DFT results

PBE+D3(BJ) run on SbI3F8 (P-1) finished: formation enthalpy = -1.7 eV atom⁻¹
LAK run on Zr2Y2O7 (#227) (remark: doubtful: it includes the strain energy of another functional's geometry) finished: formation enthalpy = -3.9 eV atom⁻¹ [experimental value: Zr2Y2O7 (Fm-3m): formation enthalpy = -985.18 kcal/mol (298 K)]
WC run on AuCd-type IrMo (remark: doubtful: it includes the strain energy of another functional's geometry) finished: formation enthalpy = -0.3 eV atom⁻¹
PET-OMat-S (machine-learned potential) run on SnZrS4 (#12) (remark: doubtful: it includes the strain energy of another functional's geometry) finished: formation enthalpy = -0.9 eV atom⁻¹
PET-OMat-S (machine-learned potential) run on Cr2W2PN3 (#156) finished: formation enthalpy = -0.3 eV atom⁻¹
PET-OMat-S+D3(BJ) (machine-learned potential) run on Ga9InAl2N12 (#157) finished: formation enthalpy = -0.7 eV atom⁻¹
SevenNet-0 (machine-learned potential) run on spinel MgIn2O4 (Fd-3m) finished: formation enthalpy = -1.9 eV atom⁻¹
GGA-PBEsol run on Mg4SO3 (#221) (remark: doubtful: it includes the strain energy of another functional's geometry) finished: formation enthalpy = -2.1 eV atom⁻¹
GGA-PBE run on SiSeS, freestanding sheet finished: formation enthalpy = -0.6 eV atom⁻¹
SCAN run on ScSbSe2Te (#160), freestanding sheet, 1-layer (remark: doubtful: it includes the strain energy of another functional's geometry) finished: formation enthalpy = -1.0 eV atom⁻¹
PBE+D2 run on K3SO2 (#143) (remark: doubtful: it includes the strain energy of another functional's geometry) finished: formation enthalpy = -1.2 eV atom⁻¹
r²SCAN run on monoclinic CoGe (remark: doubtful: it includes the strain energy of another functional's geometry) finished: formation enthalpy = -0.1 eV atom⁻¹
PET-OMat-S (machine-learned potential) run on Bi2Al3V3Sb (#5) finished: formation enthalpy = 0.2 eV atom⁻¹
PET-MAD-S 1.6 (machine-learned potential) run on Sn2GeSi5C4 (#6) finished: formation enthalpy = 0.7 eV atom⁻¹
GGA-PBE run on B4C (#8) (remark: doubtful: it includes the strain energy of another functional's geometry) finished: formation enthalpy = -0.1 eV atom⁻¹ [experimental value: B4C (R-3m): formation enthalpy = -71.13 kJ/mol (298 K)]
DFT-LDA run on Mg3Zn3GaAl3O12 (Cm) (remark: doubtful: it includes the strain energy of another functional's geometry) finished: formation enthalpy = -2.6 eV atom⁻¹
AM05 run on Au3W (#225) finished: formation enthalpy = 0.5 eV atom⁻¹
DFT-LDA run on SnZnO3 (#12) finished: formation enthalpy = -1.8 eV atom⁻¹
GGA-PBE run on B2NP (#156) (remark: doubtful: it includes the strain energy of another functional's geometry) finished: formation enthalpy = -0.2 eV atom⁻¹
GGA-PBE run on MgCa (#166) finished: formation enthalpy = 0.1 eV atom⁻¹
SevenNet-0 (machine-learned potential) run on Pt3Ru (#44) finished: formation enthalpy = 0.1 eV atom⁻¹
PBE+D3(BJ) run on ordered Sn0.5Ge0.5S2 (#10) finished: formation enthalpy = -0.4 eV atom⁻¹
GGA-PBEsol run on LiBO2 (#14) finished: formation enthalpy = -2.4 eV atom⁻¹ [experimental value: formation enthalpy = -1032.2 kJ/mol (298.15 K)]
DFT-LDA run on Sn7La3 (#65) finished: formation enthalpy = -0.7 eV atom⁻¹